Simulation summary

Zr<sub>2</sub>NiIr<sub>3</sub> intermetallic (R-3m)
functional: r2SCAN+rVV10
mean density of states in a window of roughly ±0.4 eV centred on E<sub>F</sub>: 0.928 states/eV per atom